| Compound | Space group | Case | Method | Conduction-band effective mass [m_e] |
|---|---|---|---|---|
| C2H6O6 | P21/c | at 1.5 GPa | optPBE-vdW | 4.06 |